Computed values

- diamond-cubic Ge in Fd-3m, Pt on Ge's site, at the measured lattice, charge -1, spin 1/2, about Cs symmetry: DD-PBE0 on HSE06 geometries (remark: sensitive to the k-mesh) total germanium spin population 0.79 electrons, total platinum spin population 0.21 electrons
- HfZrO4 in Pc, La on Hf's site next to W on Hf's site, an ordered alloy, in its lowest form at each charge: HSE06 hybrid DFT (remark: the supercell may bias an open shell's anisotropy; not checked against measurements) dE_f/dε_∥ ((001) biaxial strain, tension positive, charge state -1, E$_{F}$ = E$_{VBM}$) -200 meV/%, formation energy strain slope, uniaxial tension ∥ [100], q = -1, E$_{F}$ − E$_{VBM}$ = 0 -37 meV/%
- the reaction Hf(N(CH3)2)2Cp(NH)* → Hf(N(CH3)2)2(Cp)* + NH* on Hf/N-terminated HfN(100): harmonic transition-state theory on optB88-vdW//rev-vdW-DF2 (remark: the same calculation in rev-vdW-DF2 missed its lab check on barriers; the barrier may be far too high, as the path may not begin at the reactant's lowest pose; only an estimate, as no saddle converged) decadic logarithm of the forward rate coefficient in s⁻¹ at 200 °C -5.4, decadic logarithm of the forward rate coefficient in s⁻¹ at 300 °C -2.1, decadic logarithm of the forward rate coefficient in s⁻¹ at 400 °C 0.2, base-10 logarithm of the per-site reverse rate constant in s⁻¹ at 300 °C and unit coverages 8.6
- m-ZrO$_{2}$, Ge dopant on a Zr site complexed with a Ta dopant on a Zr site, charge 0, spin 1/2, about C1 symmetry, nucleus: O with 1 Ge at 1.84 Å and 2 Zr at 2.12 to 2.16 Å, 1.84 Å from the atom with the most spin: r²SCAN on HSE06 geometries (remark: this charge is never the stable one) C$_{Q}$(¹⁷O) -4.46 MHz, atomic spin population (Voronoi partitioning) 0.079 electrons